DFT results

| Crystal | Space group | Method | Result |
|---|---|---|---|
| RbCuF3 | I4/mcm | r2SCAN | highest phonon frequency 537 cm-1; highest longitudinal phonon frequency at gamma 537 cm-1; mean phonon frequency 217 cm-1; Debye temperature of the mean phonon frequency 417 K; widest phonon gap 0 cm-1; zero point energy 40.4 meV/atom |
| HoCo3B2 | P6/mmm | r2SCAN | rms displacement at 298 K (Ho, c) 0.053 Å; rms displacement at 298 K (Ho, perpendicular to c) 0.070 Å; rms displacement at 298 K (Co, c) 0.066 Å; rms displacement at 298 K (Co, perpendicular to c) 0.054 Å; rms displacement at 298 K (B, c) 0.064 Å; rms displacement at 298 K (B, perpendicular to c) 0.072 Å |